Calculated properties

Within GGA-PBE, Ba2LiSi3 (P6/mmm, No. 191) is found to have a mass per unit volume of 3.75 g/cc, an energy above the lowest-energy combination of other phases of 29 meV per atom, an atomization energy per atom of 3.59 eV per atom and a total DOS at the Fermi energy of 0.33 per eV per atom.
the Cu6Th2Ba (0001) surface (P6/mmm, No. 191) (alt. termination) was studied in r²SCAN, where its surface formation energy equals 0.89 J m-2.
Ba2ThC6 (C2/c) (compare: mixture) was studied in RPBE, where its volume V from the Hammer–Hansen–Nørskov functional (RPBE) equals 20.50 Å³/atom and its formation energy computed using the RPBE functional equals -0.055 eV per atom.
Sr2Pt (Pnma) was studied in r²SCAN, where its cell volume per atom equals 31.2 Å³/atom.
Within VASP (HSE06 single points, Freysoldt), vacancy (CN = 4 site) neighboring Sn and Ti in HfO2 (polar phase, Δμ(O) = −2 eV) is found to have a trap depth Et for the first electron of 2.85 eV and an optical ionisation energy of the first captured electron of 4.35 eV.
Within r²SCAN, La2CuGaSi (Imm2) is found to have a mass per unit volume of 6.44 g/cc, an energy above the lowest-energy combination of other phases of 161 meV per atom, an atomization energy per atom of 4.37 eV per atom and a total DOS at the Fermi energy of 0.68 per eV per atom.
Within VASP (PBE, half hole), the H3CO-Si(O)(O)-S-Si-H dimer configuration at ε = +1.5% is found to have an O 1s core-level shift of 0.49 eV and a Si 2p XPS shift of the left-hand atom of 3.26 eV.
Within the study of adsorption in HSE06+D4 (starting from r²SCAN's structures), the (01-12) surface of delafossite CuRhO2 (R-3m) is found to have a CO adsorption energy (HSE06+D4) of -1.89 eV.